When C_{Al}-V_{Al} in alpha-aluminum(III) oxide in R3̄c (charge +3, spin 5/2, about C1 symmetry, nucleus: C with 3 O at 1.28 to 1.29 Å, part of the defect, 6.87 Å from the atom with the most spin) is calculated with PBEsol on HSE06 geometries, the carbon-13 contact hyperfine coupling is -0.06 MHz, the ¹³C anisotropic hyperfine parameter b (A∥ = a + 2b) is 0.16 MHz and the local spin population from Voronoi analysis is 0.000 electrons.